{"compound": "Bi14Te13Se8", "space_group": "R-3, No. 148", "method": "r²SCAN+rVV10", "mean atomic volume [Å3/atom]": 32.9}
{"compound": "CaHoGaO4", "space_group": "Pnma", "method": "r2SCAN", "remark": "4f moments left out", "net magnetic moment μ [μB/atom]": 0.00}
{"compound": "Li2SrSnS4", "space_group": "I-42m, No. 121", "method": "HSE06", "calculated VBM–CBM gap [eV]": 3.64, "lab value": "band gap 3.1 eV (tetragonal)"}
{"compound": "LaHgGa(10-12) surface", "space_group": "P63mc, No. 186", "method": "r2SCAN", "γ_surf [J/m2]": 0.94}
{"compound": "DySeF", "space_group": "Pnma, No. 62", "method": "HSE06+D3", "mean atomic volume [Å3/atom]": 20.7}
{"compound": "CuZn15Sn16Sb32", "space_group": "P-4", "method": "HSEsol", "net magnetic moment μ [μB/atom]": 0.00}
{"compound": "Fe6Co", "space_group": "R-3m, No. 166", "method": "r2SCAN", "mean atomic volume [Å3/atom]": 11.5}
{"compound": "BeAl2SiN4", "space_group": "Pc, No. 7", "method": "r2SCAN", "crystallographic density Dx [g/cm³]": 3.27, "formation energy ΔEcp relative to the most competing phases [meV per atom]": 20, "E_coh [eV/atom]": 5.85}